ordered Ge0.25Si0.75 [P21/m, No. 11], at a pressure of 4.5 GPa; GW (G0W0 from PBE); theoretical smallest direct gap 0.692 eV
ScGe2SbSe5 [P3m1, No. 156], -2.25% biaxial strain in (0001), no Poisson relaxation; r2SCANh; theoretical smallest direct gap 1.127 eV
ordered CdSe0.5Te0.5 [P-4m2, No. 115]; LDA; theoretical smallest direct gap 0.278 eV
10H-silicon carbide [P3m1, No. 156], +3.6% equibiaxial strain in (0001); GFN1-xTB (tight binding); theoretical smallest direct gap 2.971 eV; vs observed: unstrained SiC (cubic, F-43m): smallest direct gap 6.0 eV (300 K)
rock-salt strontium selenide [Fm-3m, No. 225], +1% equibiaxial strain in (001); GW (G0W0 from PBE); theoretical smallest direct gap 4.139 eV; vs observed: unstrained SrSe (NaCl structure, Fm-3m): smallest direct gap 4.47 eV (2 K, at X)
LiYSi2O6 [P4/mmm, No. 123], at a pressure of 4 GPa; HSE06@PBE; theoretical smallest direct gap 7.540 eV
ordered LiTa0.5Nb0.5O3 [Pmm2, No. 25]; LDA; theoretical smallest direct gap 2.517 eV
BaBiO2I [Cmcm, No. 63]; PBEsol; theoretical smallest direct gap 3.204 eV
ordered WSe1.25Te0.75 [Cm, No. 8], +1.6% equibiaxial strain in (100); rev-vdW-DF2; theoretical smallest direct gap 1.049 eV
ZnO (zinc oxide) [F-43m, No. 216], uniaxially strained by +1.6% along [111], zero transverse strain; HSE06@PBE; theoretical smallest direct gap 2.299 eV; vs observed: unstrained ZnO (zinc blende, F-43m): band gap 3.27 eV
In3GaSe3S [P3m1]; HSE06@PBE; theoretical smallest direct gap 1.111 eV
willemite-II silicon nitride; HSE06@PBE; theoretical smallest direct gap 5.704 eV; vs observed: Si3N4 (γ, spinel, Fd-3m): band gap 5.05 eV
GaN (gallium nitride); r2SCAN; theoretical smallest direct gap 2.305 eV; vs observed: band gap 3.4 eV (bulk)
ordered Sn0.5Si0.5SeF [Pmn21, No. 31]; rev-vdW-DF2; theoretical smallest direct gap 1.476 eV
Pb2ZnF6 (lead zinc fluoride) [I4/mmm, No. 139]; HSE06@PBE; theoretical smallest direct gap 6.272 eV
HfGeSi2O8 [I-4m2], on the lattice of HfSnSi2O8; LDA; theoretical smallest direct gap 0.584 eV